lithium niobium oxide LiNb3O8 (No. 63), Li-on-Nb antisite defect (Li_{Nb}), site 4c at 0 0.26 0.25 by HSE06 → trap level Et − Ev (0/1-) 2.42 eV, trap depth Ec − Et (0/1-) 1.73 eV